Task: estimate the r2SCAN meta-GGA result for Sc2NbRh5B2 (P4/mbm).
Answer: Sc 3d partial density of states at the Fermi level per eV per Sc atom 0.23, Nb 4d partial density of states at the Fermi level per eV per Nb atom 0.63, Rh 4d partial density of states at the Fermi level per eV per Rh atom 0.34 and B 2p partial density of states at the Fermi level per eV per B atom 0.16

Q: What does r2SCAN meta-GGA give for Ba4Zn6F19 (I23)?
A: The shear modulus is 28.1 GPa, the E is 73.6 GPa, the lateral contraction ratio ν is 0.31, the calculated density is 5.09 g cm⁻³, the bulk modulus is 63.7 GPa and the universal anisotropy index A^U is 0.01.

Task: estimate the r²SCAN+rVV10 result for CmHCl2 (R3m).
Answer: effective hole mass parallel to the ab plane 1.9 mₑ and m*_h,∥c 2.0 mₑ

Q: What does r2SCAN meta-GGA give for Ta2AlB6 (P6/mmm)?
A: The Ta 5d partial density of states at the Fermi level per eV per Ta atom is 0.56, the Al 3p partial density of states at the Fermi level per eV per Al atom is 0.027 and the B 2p partial density of states at the Fermi level per eV per B atom is 0.10.

Task: estimate the r²SCAN+rVV10 result for Ca5O4(OH)2 (P-3m1).
Answer: DOS effective mass m_d* of the conduction band 2.0 mₑ, effective DOS N_c (T = 300 K) 7e+19 cm^-3, splitting between the lowest and second-lowest conduction bands 0.54 eV, hole effective mass 2.7 mₑ, density-of-states mass m_d* for holes 4.2 mₑ and valence band effective density of states N_v at 300 K 2.1e+20 cm^-3

Task: estimate the r2SCAN meta-GGA result for Y2CuAl (P4/mmm).
Answer: unscreened free-carrier plasma energy ħω_p 3.82 eV, smallest principal value of unscreened ħω_p 3.70 eV, energy of the lowest plasmon mode 12.96 eV, percentage of solar radiation absorbed by an opaque slab 46 %, light transmittance τ_v of a 10 nm layer 24 % and hyperbolic bandwidth 0.00 eV

Q: What does r2SCAN meta-GGA give for HfZr3S6 (C2/m)?
A: The Hf–S nearest-neighbor distance is 2.53 Å and the Zr–S nearest-neighbor distance is 2.54 Å.

Task: estimate the r²SCAN+rVV10 result for Ba(OH)2·3H2O (Pnma).
Answer: V_zz at the Ba nucleus -3.73 ×10²¹ V/m², EFG asymmetry (Ba) 0.89, unsigned quadrupole coupling constant (QCC) of Ba 21.3 MHz and frequency of the uppermost Ba NQR line 11.9 MHz

Task: estimate the r2SCAN meta-GGA result for CaMnZnP (P4/nmm).
Answer: bulk modulus B 50 GPa

Q: What does r²SCAN+U give for TiSb3(PO4)6 (R3)?
A: The DOS effective mass m_d* of the conduction band is 2.8 mₑ, the effective DOS N_c (T = 300 K) is 1.2e+20 cm^-3, the energy difference from the first conduction band to the next with the same spin is 0.15 eV, the hole effective mass is 7.0 mₑ, the density-of-states mass m_d* for holes is 5.6 mₑ and the valence band effective density of states N_v at 300 K is 3.3e+20 cm^-3.

Task: estimate the r2SCAN meta-GGA result for SrRh4Ga6 (P-6m2).
Answer: E_form -0.59 eV atom⁻¹

Task: estimate the r²SCAN+U result for Zn3V9O16 (C2).
Answer: 46 component of the elastic stiffness tensor in Voigt notation -1.5 GPa

Q: What does r²SCAN+rVV10 give for Cs2GeP2 (Ibam)?
A: The electron effective mass along c is 0.58 mₑ, the a-axis electron effective mass is 1.5 mₑ and the m_e*[010] is 1.5 mₑ.

Task: estimate the r2SCAN meta-GGA result for Mn4GaGe3 (R3).
Answer: average Bader volume of Mn 12.2 Å³, average Bader volume of Ga 15.1 Å³ and average Bader volume of Ge 17.2 Å³

Task: estimate the r2SCAN meta-GGA result for SrGdFe4C4 (P4/mmm).
Answer: 5d orbital population per Gd atom (occupied states) 2.1, 4f orbital population per Gd atom (occupied states) 7.1, occupied Gd 4f band center relative to the Fermi level -5.27 eV, 3d orbital population per Fe atom (occupied states) 6.8, occupied Fe 3d band center relative to the Fermi level -2.52 eV and 2p orbital population per C atom (occupied states) 3.4

Q: What does r2SCAN meta-GGA give for SrRh6B4 (P6/mmm)?
A: The Rh–B nearest-neighbor distance is 2.14 Å and the Sr–Rh nearest-neighbor distance is 3.16 Å.

Q: What does r²SCAN+rVV10 shifted to the HSE06 gap give for AgTiPS5 (P-1)?
A: The static index of refraction (electronic only) is 2.63, the optical permittivity ε_opt is 6.93, the refractive index at a wavelength of 589 nm is 3.20, the optical birefringence (λ → ∞) is 0.231, the birefringence at a wavelength of 589 nm is 0.748 and the direct absorption edge (α = 1 μm⁻¹) is 1.84 eV.

Q: What does r2SCAN meta-GGA give for ScTiIrGa (P4mm)?
A: The ε_1 at 633 nm is 5.1 and the imaginary part of the dielectric function at 633 nm is 22.

Q: What does r2SCAN meta-GGA give for Ca4Rh2Ag (I4/mmm)?
A: The 4d orbital population per Rh atom (occupied states) is 9.0, the occupied Rh 4d band center relative to the Fermi level is -1.56 eV, the 4d orbital population per Ag atom (occupied states) is 9.9 and the occupied Ag 4d band center relative to the Fermi level is -5.39 eV.

Q: What does r2SCAN meta-GGA give for SrPdPtIn (R3m)?
A: The average Bader volume of Sr is 20.1 Å³, the average Bader volume of Pd is 24.9 Å³, the average Bader volume of Pt is 28.8 Å³ and the average Bader volume of In is 22.0 Å³.

Q: What does r2SCAN meta-GGA give for Na2CeF6 (P321)?
A: The DOS effective mass m_d* of the conduction band is 28 mₑ, the effective DOS N_c (T = 300 K) is 3.7e+21 cm^-3, the splitting between the lowest and second-lowest conduction bands is 0.04 eV, the hole effective mass is 5.2 mₑ, the density-of-states mass m_d* for holes is 16 mₑ and the valence band effective density of states N_v at 300 K is 1.6e+21 cm^-3.

Task: estimate the r²SCAN+rVV10 result for AuAsTe (Pca21).
Answer: energy above hull (E_hull) 33 meV per atom, E_coh per atom 3.15 eV atom⁻¹, calculated density 8.52 g cm⁻³ and ΔH_f (incl. SOC) -0.025 eV atom⁻¹

Task: estimate the r2SCAN meta-GGA result for Nb2Pd8As (Immm).
Answer: average Bader volume of Nb 13.1 Å³, average Bader volume of Pd 16.7 Å³ and average Bader volume of As 13.9 Å³

Task: estimate the r²SCAN+U result for Cs3NpCl6 (C2/m).
Answer: average Bader volume of Cs 40.6 Å³, average Bader volume of Np 21.1 Å³ and average Bader volume of Cl 38.5 Å³

Q: What does r2SCAN meta-GGA give for Ta8Nb (I4/mmm)?
A: The reflectance at 450 nm is 42 %, the reflectance at 550 nm is 36 %, the reflectance at 633 nm is 54 % and the reflectance at 650 nm is 60 %.

Task: estimate the r2SCAN meta-GGA result for Y2RhIrGa (Imm2).
Answer: average Bader volume of Y 15.4 Å³, average Bader volume of Rh 24.2 Å³, average Bader volume of Ir 27.4 Å³ and average Bader volume of Ga 17.7 Å³

Q: What does r²SCAN+rVV10 give for Sb4SiTe7 (P-3m1)?
A: The average net Bader charge per Sb atom is 0.58 e, the average net Bader charge per Si atom is 0.44 e and the average net Bader charge per Te atom is -0.40 e.

Q: What does r2SCAN meta-GGA give for Ag5Au6Ga (Immm)?
A: The unscreened free-carrier plasma energy ħω_p is 7.63 eV, the smallest principal value of unscreened ħω_p is 7.26 eV, the Q_LSP (−ε′/ε″) at 633 nm is 3.0, the percentage of solar radiation absorbed by an opaque slab is 18 %, the light transmittance τ_v of a 10 nm layer is 48 % and the hyperbolic bandwidth is 0.00 eV.

Task: estimate the r2SCAN meta-GGA result for BaCu2HfS4 (I222).
Answer: m*_h,∥c 0.53 mₑ, hole eff. mass (b direction) 0.55 mₑ and hole effective mass along the a axis 1.7 mₑ

Task: estimate the r2SCAN meta-GGA result for Y2RuGa4Ge2 (I4/mmm).
Answer: small-sphere absorption in water over the 400–700 nm range 13 μm²/μm³ and small-sphere absorption in water over the 700–1350 nm range 6.2 μm²/μm³

Q: What does r2SCAN meta-GGA give for AgPt2Te3 (P-3m1)?
A: The small-sphere absorption in water over the 400–700 nm range is 12 μm²/μm³ and the small-sphere absorption in water over the 700–1350 nm range is 3.5 μm²/μm³.

Task: estimate the r2SCAN meta-GGA result for Co5Ni4Ir (P1) (remark: metallic, and in good metals electrons carry most of the heat).
Answer: ratio of bulk modulus to shear modulus 2.48, longitudinal elastic wave velocity (v_l) 5.73 km s⁻¹, transverse sound velocity 2.93 km s⁻¹, average sound speed v_avg 3.29 km s⁻¹, Debye temperature 439 K and minimal lattice thermal conductivity (k_min) 1.3 W/mK